Computed values

Crystal, Method, Result
OsSb2(010) covered by Si(111), r2SCAN+rVV10, shortest film–substrate distance 2.35 Å
CaGe2O5(10-1) covered by Co2Si(100), r2SCAN+rVV10, shortest film–substrate distance 1.86 Å; interface dipole potential -2.18 eV
YNbO4(010) covered by Ti2AlC(0001), r2SCAN+rVV10, shortest film–substrate distance 2.02 Å; interface dipole potential 0.66 eV
Y2SiO5(20-1) covered by Ni2Si(100), r2SCAN+rVV10, shortest film–substrate distance 1.73 Å; interface dipole potential 1.60 eV
RbGeI3(110) covered by Cr(110), r2SCAN+rVV10, shortest film–substrate distance 2.59 Å; interface dipole potential -0.40 eV
I41/amd Mo2N(101) on I-42m Zr3GeO8(101), r2SCAN+rVV10, shortest film–substrate distance 1.95 Å; interface dipole potential 0.08 eV
Fm-3m ScSb(100) on I4/mmm Ba2ZrO4(001), r2SCAN+rVV10, shortest film–substrate distance 2.17 Å; interface dipole potential 3.87 eV
InSiTe3(0001) covered by PtCoO2(0001), r2SCAN+rVV10, shortest film–substrate distance 2.35 Å; interface dipole potential 1.14 eV